Calculated properties

We ran r2SCAN on MoTiGe (Pnma) and found that its D(E_F) is 0.45 per eV per atom. We ran r2SCAN on Zn5Pd2Rh (I4/mmm) and found that its D(E_F) is 0.23 per eV per atom. We ran r2SCAN on MgTiNb (P4/nmm) and found that its D(E_F) is 0.85 per eV per atom. We ran r2SCAN on MgVRh2 (P4/mmm) and found that its D(E_F) is 0.58 per eV per atom. When Zn2Pd2La3Ge4 (Immm) is calculated with r2SCAN, the D(E_F) is 0.43 per eV per atom. We ran r2SCAN on RhNbTaTi (F-43m) and found that its D(E_F) is 0.95 per eV per atom. We ran r2SCAN on GaTi5Si2 (I4/mcm) and found that its D(E_F) is 0.66 per eV per atom. We ran r2SCAN+rVV10 on Tc2AmO8 (P-3m1) and found that its D(E_F) is 0.18 per eV per atom. We ran r2SCAN on IrCeSb (Pnma) and found that its D(E_F) is 1.06 per eV per atom. When Sn2GaIn4 (R-3m) is calculated with r2SCAN, the D(E_F) is 0.45 per eV per atom. When NiTeSe (Pmn2_1) is calculated with r2SCAN, the D(E_F) is 0.073 per eV per atom. When Ni6CoTa2 (C2/m) is calculated with r2SCAN, the D(E_F) is 0.72 per eV per atom. We ran r2SCAN on Zn5Au7 (C2/m) and found that its D(E_F) is 0.25 per eV per atom. When IrRhNi (Imm2) is calculated with r2SCAN, the D(E_F) is 1.27 per eV per atom. We ran r2SCAN on RuMnSrP2 (I-4m2) and found that its D(E_F) is 0.45 per eV per atom. We ran r2SCAN on Ir5WMg2B2 (P4/mbm) and found that its D(E_F) is 0.18 per eV per atom.